Calculated properties

r2SCAN with semicore states predicts that an In atom (bonded to 6 O at 2.05 to 2.50 Å) in amorphous InGaZnO4 (cooled at 270 K/ps) (defect-free, quenched sample 7) (remark: such values missed their lab check, which had only other elements; a learned potential made the glass) has a ¹¹⁵In quadrupole coupling C_Q (eQV_zz/h) of 389 MHz.

LAK on r2SCAN geometries gives an In atom (bonded to 5 O and 1 H; to 6 O without the defect; 2.31 Å from the defect) at an O vacancy holding two H (charge +2; as one H on metal and a hydroxyl; the missing O was bonded to 4 In; nearest metals In at 2.1 Å, In at 2.2 Å, In at 2.3 Å, In at 2.3 Å and In at 3.4 Å) in amorphous oxide with a metal composition of In:Ga:Zn = 10:1:1 (remark: such values missed their lab check, which had only other elements; a learned potential made the glass) a ¹¹⁵In quadrupole coupling C_Q (eQV_zz/h) of 147 MHz.